Calculated properties

[HSE06 on r2SCAN+rVV10 geometries] Sr-doped antipolar orthorhombic Pbca Hf₀.₅Zr₀.₅O₂ with 3.12% Sr on the cation sites and 1.56% charge-compensating O vacancies on the O sites, +1% biaxial strain relative to the polar phase's (111) plane, lowest-energy orientation for this phase, one Zr₁₆Hf₁₅SrO₆₃ SQS cell (remark: not checked against measurements): calculated band gap Eg (counting any defect levels) = 5.50 eV
[DFT-HSE06] O-deficient Mg-doped monoclinic HfO₂ (P21/c), 3.12% of cations replaced by Mg, 1.56% of O sites vacant to balance the dopant and 1.56% more vacant and uncompensated, zero external stress, random alloy modelled by one Hf₃₁MgO₆₂ SQS (remark: not checked against measurements): calculated band gap Eg (counting any defect levels) = 2.93 eV
[HSE06 on r2SCAN+rVV10 geometries] wurtzite ZnO with Sn on 4.17% of the cation sites and compensating vacancies on 4.17% of the cation sites, stress-free, one quasi-random Zn44Sn2O48 cell, uniform polarization reversal through the layered hexagonal structure: calculated band gap Eg (at the transition state) = 2.59 eV
[HSE06 on r2SCAN+rVV10 geometries] Hf₀.₅Zr₀.₅O₂ in the polar orthorhombic (Pca2₁) phase with anion-site N (3.12%) and compensating vacancies on 1.56% of the O sites, Hf₁₆Zr₁₆O₆₁N₂ SQS (one configuration), (111) film strained biaxially by 0%, collective polarization reversal, o-t-o path: calculated band gap Eg (at the transition state) = 4.80 eV